Computed values

formula & symmetry & system & functional & remark & result \\
\hline
Co$_{35}$Ti$_{65}$ as a non-crystalline solid & - & melt-quenched, ferromagnetic initial moments, static lattice & LDA + Kubo-Greenwood on PBEsol geometries & the same calculation in PBEsol missed its lab check on glasses; a learned potential made the glass & ρ$_{0}$↑ with ↑ parallel to the starting moments 310 uOhm cm; residual resistivity of one spin channel alone, spin antiparallel to the starting moments 310 uOhm cm \\
Al2Ti & Cmmm & antisite disorder, long-range order parameter 0.74, where 1 is ordered and 0 random, begun with parallel moments, atoms at rest, averaged over directions & LDA + Kubo-Greenwood on PBEsol geometries & not checked against measurements; relaxed without spin & spin-resolved residual resistivity for spin aligned with the starting magnetization 290 uOhm cm; residual electrical resistivity of the down-spin subband alone (initial moments taken as spin up) 290 uOhm cm \\
Co & P6$_{3}$/mmc, hexagonal & randomly distributed B interstitials, 6.2 defects per 100 lattice sites, initialized ferromagnetically, no phonons, orientationally averaged & PBEsol + Kubo-Greenwood & not checked against measurements; functionals differ widely on it; many defects may have changed form on relaxing; not fully relaxed & spin-resolved residual resistivity for spin aligned with the starting magnetization 33 uOhm cm; residual electrical resistivity of the down-spin subband alone (initial moments taken as spin up) 100 uOhm cm \\
Ni$_{36}$Al$_{24}$O$_{40}$ as a non-crystalline solid & - & melt-quenched, ferromagnetic initial moments, static lattice & r²SCAN + Kubo-Greenwood on PBEsol geometries & the same calculation in PBEsol missed its lab check on glasses; the cells have too few levels near the Fermi level for a sure extrapolation; the true value may be far higher, owing to localization; its elements have begun to separate, so it may depend on the cell's size; one sample has a void; this functional tends to overestimate metals' moments; a learned potential made the glass & ρ$_{0}$↑ with ↑ parallel to the starting moments 1500 uOhm cm; residual resistivity of one spin channel alone, spin antiparallel to the starting moments 1400 uOhm cm \\